According to HSE06, Al1 Au1 Ca1 Mg1 (C2/m, No. 12) has a density of states within about 0.2 eV of the Fermi level of 0.348 states/eV per atom.